DFT results

1. clean (0001) surface of ruthenium, reaction RuO4 → RuO3* + O* at a full inhibitor layer of methanethiol (bound by MeSH → CH3S* + ½ H2; 6.3 per nm²), less one molecule per cell,, 1.57 nm² cell: rev-vdW-DF2//r²SCAN+rVV10 (remark: not checked against measurements; its electronic state is in doubt; the inhibitors move aside, over an unknown barrier) ΔE<sub>rxn</sub> (separated reactants → adsorbed products) -4.24 eV